We ran DFT-PBEsol on ZrO2 + 6.25 at.% Sc + 3.12 at.% Mo (cation basis), orthorhombic Pbca, antipolar (stress-free, one quasi-random Zr29Sc2MoO64 cell) (remark: not checked against measurements) and found that its energy relative to the polar o-phase (Pca2_1) is -8.3 meV per formula unit. We ran DFT (LDA) on Pbcn-HfO2 containing 6.25 at.% Sc (cation basis) and 3.12 at.% H (anion basis) (stress-free, one quasi-random Hf30Sc2O62H2 cell) (remark: not checked against measurements) and found that its energy relative to the polar o-phase (Pca2_1) is 137.0 meV per formula unit. We ran HSE06 on r²SCAN+rVV10 geometries on Hf0.75Zr0.25O2 + 6.25 at.% Ga (cation basis), orthorhombic Pbca, antipolar, with 1.56% of O sites empty to balance the dopant charge (stress-free, one quasi-random Hf23Zr7Ga2O63 cell) (remark: not checked against measurements) and found that its energy relative to the polar o-phase (Pca2_1) is 2.1 meV per formula unit. When HfO2 + 6.25 at.% La + 6.25 at.% P (cation basis), orthorhombic Pbca, antipolar (stress-free, one quasi-random Hf28La2P2O64 cell) is calculated with r²SCAN+rVV10 (remark: not checked against measurements; the polar phase is strongly distorted), the energy relative to the polar o-phase (Pca2_1) is 13.1 meV per formula unit.